Calculated properties

[r2SCAN+rVV10] isolated slab with 8 metal-atom layers built from bulk ferroelectric Pca21 Hf0.5Zr0.5O2 in the (011) orientation, spontaneous polarization along c, Hf/Zr/Hf/Zr plane sequence, top and bottom surfaces each with 1 HCl added per 37 Å² (remark: not checked against measurements; it may have no barrier to the lower form; only metastable): separation of cation layers 7 and 8 (layer 1 at the face with positive polarization charge) = 1.574 angstrom
[r2SCAN+rVV10] unsupported 8-cation-layer HfO2 (-101) slab cleaved from the monoclinic P21/c phase, 3 H2O adsorbed on each surface per 35 Å² cell (remark: not checked against measurements; sensitive to the arrangement of H): cation layer 7–8 spacing (numbering from the higher-E_vac side) = 2.036 angstrom
[r2SCAN+rVV10] a free-standing (011) film of 8 cation layers cut from polar orthorhombic (Pca21) ZrO2, polar axis c, with 1 × (OH⁻ added on the positive face and H⁺ added on the negative face) per 38 Å² cell (remark: not checked against measurements): separation of cation layers 7 and 8 (layer 1 at the face with positive polarization charge) = 1.619 angstrom